When scandium tantalate (space group No. 36) is calculated with DFT-PBE, the calculated band gap is 3.44 eV.

When zinc silicon nitride (space group No. 166) (ε_biax = -1% in the (0001) plane) is calculated with rSCAN, the calculated band gap is 2.84 eV.